single Na adatom on the Rh(111) surface
functional: DFT-PBEsol
d(ad–Rh), shortest, most stable site: 2.95 angstrom
height h at the preferred adsorption site, above the top atom of the clean surface: 2.51 angstrom
Bader charge at the preferred adsorption site: 0.82 e
absolute Hirshfeld spin moment of the adatom at its most stable site: 0.00 μB
hcp−fcc hollow-site energy difference: -0.003 eV